{"formula": "underdense amorphous InGaZnO4 of density 5.53 g/cm³", "case": "O atom (neighbours Ga at 1.86 Å (which has 4 O), Zn at 1.96 Å (4 O), Zn at 2.00 Å (4 O), Zn at 2.24 Å (4 O); 2.81 Å from the defect) at interstitial H (charge -1; as H on metal; nearest metals Zn at 1.6 Å, Ga at 2.0 Å, Zn at 3.0 Å, Zn at 3.1 Å and In at 3.2 Å)", "xc": "LAK on r2SCAN geometries", "remark": "such values missed their lab check; a learned potential made the glass; usually not the lowest form at this charge", "¹⁷O NMR quadrupolar coupling parameter C_Q [MHz]": -2.39, "η (EFG)": 0.64}
{"formula": "a-InGaZnO (In:Ga:Zn = 1:1:2)", "case": "O atom (bonded to 3 In and 1 Zn at 1.96 to 2.30 Å), defect-free, quenched sample 5", "xc": "r2SCAN", "remark": "such values missed their lab check; a learned potential made the glass", "¹⁷O NMR quadrupolar coupling parameter C_Q [MHz]": -1.94, "η (EFG)": 0.70}